Simulation summary

C1 Si3 in R3̄m, phosphorus substitutional on carbon, 1 in 8 by DFT-r2SCAN -> lattice constant a 3.489 Å, c-axis lattice parameter 35.03 Å, mean dopant-site bond length (CN = 4) 2.331 Å, change in average atomic volume 3.878 %
ZrNbCN in P3m1, (11-20) surface, 9.4 Å film by DFT-PBE -> work function Φ 2.96 eV